Q: What does DFT (r2SCAN) give for Ti2SiGe in C2/m (+1% biaxial strain in the (100) plane)?
A: The volume is 15.4 Å³/atom.

Task: estimate the DFT (PBEsol) result for Co1 Ru5 Sn6 in #12 (+2.4% (001) biaxial strain).
Answer: magnetic moment per atom 0.24 μB per atom

Task: estimate the PET-MAD-S 1.6 (machine-learned potential) result for Ag3 Cu7 in #12.
Answer: modulus of rigidity (Hill average) 42.96 GPa, polycrystalline Young's modulus (Hill) 115.0 GPa, Poisson's ratio (Hill) 0.339, polycrystalline longitudinal sound velocity 4.285 km/s, aggregate shear-wave velocity VS 2.115 km/s and Debye characteristic temperature from elastic data 298.5 K

Task: estimate the evGW0@r2SCAN result for Al4 As4 B1 P1 in #44.
Answer: calculated lowest direct bandgap 1.558 eV

Task: estimate the mBJ result for Lu2 O5 Pb2 in #123 (fixed Ba2Lu2O5 cell).
Answer: orientationally averaged effective hole mass (harmonic average) 1.060 mₑ

Task: estimate the EAM (force field) result for PdCu2Ag in P4/mmm.
Answer: B0 133 GPa

Q: What does hybrid DFT (HSE06) give for Al3 Ba1 Pt2 Sr1 in #8?
A: The DOS within ~0.2 eV of EF is 0.368 states/eV per atom.

Task: estimate the DFT (PBEsol) result for C3 Cu1 S6 Ta6 in #12.
Answer: volume 14.9 Å³/atom

Q: What does DFT (PBEsol) give for Ga1 Sc2 Zn1 in #225?
A: The density ρ is 5.190 g/cm3, the ⟨dNN⟩ is 2.859 Å, the lattice parameter a is 6.604 Å and the average Ga-site bond length (8 nearest neighbors) is 2.859 Å.

Task: estimate the DFT (r2SCAN) result for CaIrO3-type magnesium metagermanate (under 8 GPa).
Answer: me* 0.33 mₑ

Task: estimate the DFT (r2SCAN) result for Cu2 S3 Se1 Sn1 Zn1 in #9 (+2% (001) biaxial strain).
Answer: lattice parameter a 11.15 Å, lattice constant b 7.968 Å, unit-cell edge length c 7.643 Å, density ρ 4.759 g/cm3, ⟨dNN⟩ 2.336 Å and shortest center-to-vertex distance in the Se coordination polyhedron 2.456 Å

Task: estimate the hybrid DFT (HSE06) result for Li4 O5 U1 in #87 (+0.75% (001) biaxial strain).
Answer: calculated bandgap energy 4.14 eV

Q: What does mTASK give for Fe3 In1 Sn2 in #191?
A: The DOS within ~0.4 eV of EF is 0.383 states/eV per atom and the largest on-site spin moment is 2.634 μB.

Q: What does DFT (PBEsol) give for B2 Co5 in #15?
A: The lowest optical phonon frequency at Γ (imaginary shown as negative) is 109.5 cm-1.

Q: What does MACE-MPA-0 (machine-learned potential) give for Sr2CaB6O12 in R-3?
A: The elastic modulus C44 is 12.40 GPa, the Poisson's ratio (Hill) is 0.294, the polycrystalline longitudinal sound velocity is 5.491 km/s, the aggregate shear-wave velocity VS is 2.964 km/s and the Debye characteristic temperature from elastic data is 428.4 K.

Q: What does PET-OMat-S (machine-learned potential) give for Mg2 S4 Se1 Zn3 in #119?
A: The B0 is 60 GPa.